Simulation summary

a mean-field microkinetic model on optB88-vdW//rev-vdW-DF2 (worse than guessing on published processes) gives thermal ALD of Mo5Si3 on Si-terminated Mo5Si3(110) from Mo(CO)6, then SiH3Cl (doses: 10 Pa for 2 s then 100 Pa for 10 s, with 5 s purges) (remark: this model missed its lab check; growth from the precursor alone may be false; the model has no sink for the precursor's carbon, so any that stays limits growth; some by-products' volatility is assumed; unlimited, CVD-like growth from an endless supply of gas, off the film's composition, with solid SiC favoured) a net Mo growth per cycle (300 °C) of 0.45 atoms/nm² and a net Si growth per cycle (300 °C) of 0.89 atoms/nm².
G0W0@ωB97X-D3(BJ)//ωB97X-D3(BJ) predicts that gaseous NbFCl3 (name: trichlorofluoroniobium) (remark: not checked against measurements) has a binding energy of occupied level 13 (counted from the highest, with levels of like energy grouped) of 36.2 eV.
LAK on r2SCAN geometries predicts that a Ga atom (neighbours O at 1.83, 1.85, 1.90, 1.99 and 2.08 Å; nearest metal Ga at 2.69 Å; 4.86 Å from the defect) at an O vacancy holding one H (charge 0; as H on metal; the missing O was bonded to 3 Ga; nearest metals Ga at 1.9 Å, Ga at 2.1 Å, Ga at 2.1 Å, Ga at 3.1 Å and Ga at 3.6 Å) in amorphous-phase Ga2O3 (remark: not checked against measurements; a learned potential made the glass; the isotropic part lacks core polarization; this form is never the stable one in HSE06) has an isotropic ⁶⁹Ga hyperfine coupling of 130 MHz, a principal ⁶⁹Ga hyperfine value (smallest in size) of 126 MHz, a principal ⁶⁹Ga hyperfine value (middle in size) of 126 MHz and a principal ⁶⁹Ga hyperfine value (largest in size) of 137 MHz.
ωB97M-V/SMD//B3LYP-D4 gives the arsenic-doped silicon cluster model SiF3–AsH2 undergoing Si–As bond cleavage by OH⁻ (aq) (3 additional explicit water molecules, 1 M etchant, associative mechanism) (remark: this method missed its lab check) an electronic energy of the reactant complex relative to the separated reactants of -19.4 kJ/mol, an electronic energy of the first intermediate relative to the separated reactants (adduct) of -143.4 kJ/mol, an electronic energy of the second transition state relative to the separated reactants (Si-As breaks) of -89.6 kJ/mol, an electronic energy of the second intermediate relative to the separated reactants (with the bond broken and a new group on the center) of -98.2 kJ/mol, an electronic energy of the third transition state relative to the separated reactants (H transfer) of -86.8 kJ/mol and an electronic energy of the third intermediate relative to the separated reactants (with the bond broken and a new group on the center) of -82.8 kJ/mol.
r2SCAN-D4//rev-vdW-DF2 predicts that solid Os3(CO)9Se2 (molecular crystal, space group P-1, 2 formula units per primitive cell) (remark: the same calculation in rev-vdW-DF2 missed its lab check on differences between like compounds) has a static sublimation energy (no vibrations) of 122.5 kJ/mol, a sublimation enthalpy at 298 K of 118.2 kJ/mol and a D4 dispersion part of the static sublimation energy of 85.8 kJ/mol.
LAK on r2SCAN geometries predicts that an O atom (neighbours In at 2.07 Å (which has 4 O), In at 2.14 Å (5 O), In at 2.17 Å (5 O); 2.42 Å from the defect) at an O vacancy (charge 0; the missing O was bonded to 4 In; nearest metals In at 1.8 Å, In at 2.0 Å, In at 2.4 Å, In at 2.7 Å and In at 3.9 Å) in amorphous 10:1:1 indium-gallium-zinc oxide (remark: such values missed their lab check; a learned potential made the glass) has a quadrupole coupling C_Q of ¹⁷O of 5.55 MHz and a field-gradient asymmetry η of 0.61.
ωB97M-V/SMD//B3LYP-D4 gives the cleavage of the Si–O bond in the Zr silicate model cluster Si(OH)3-OZr(OH)3 by aqueous H3PO4 (3 additional explicit water molecules, 1 M etchant, associative mechanism) (remark: this method missed its lab check; includes the metal's uptake of water; the metal may hold too few waters; forms with a further bridge, which can be much lower, were left out) a Gibbs energy of the product complex relative to the separated reactants (25 °C) of -33.6 kJ/mol.
rev-vdW-DF2 predicts that the band of the bend of CH bonded to two C and Ru (the 2nd highest in wavenumber of 6 such; one mode per cell) at the reacting site after the step RuCp2 → C10H9Ru* + H* (RuCp2 dissociates at a C-H bond of a ring) on bare Ru(0001) (1.0 nm² cell) (remark: not checked against measurements; the product may have lower forms) has an infrared intensity (per cell, field normal to the surface) of 0.0 km/mol.